dried amorphous SiO₂ substrate with exposed, strained silicon sites and 1.4 × 10¹⁴ free OH groups per cm², C atom (bonded to 2 H, C and Ru) of intact adsorbed (2,4-dimethylpentadienyl)(ethylcyclopentadienyl)ruthenium, adsorbed at a surface density of 0.69 × 10¹⁴ per cm² | r²SCAN on r²SCAN+rVV10 geometries (remark: one small patch, and a learned potential made the glass; the surface is metastable, as it has a lower form) | ground-state partial charge on C from Bader analysis: -0.12 e | Bader atomic charge q(C) in the core-hole final state, hole charge counted: -1.20 e | ΔN_Bader of the adsorbate (core-hole state minus ground state, overestimates charge transfer): 0.09
bare Ru(0001), C atom (in C6H6N; bonded to H and 2 C, and to Ru of the surface; C-C 1.43 to 1.44 Å, C-surface Ru 2.49 Å; one of 2 alike) of the adsorbed product of the step aniline → NHPh* + H* (aniline dissociates at a bond to H), coverage 0.99 per nm² | r²SCAN on r²SCAN+rVV10 geometries (remark: the product may have lower forms) | ground-state partial charge on C from Bader analysis: -0.14 e | Bader atomic charge q(C) in the core-hole final state, hole charge counted: -1.22 e | ΔN_Bader of the adsorbate (core-hole state minus ground state, overestimates charge transfer): 0.85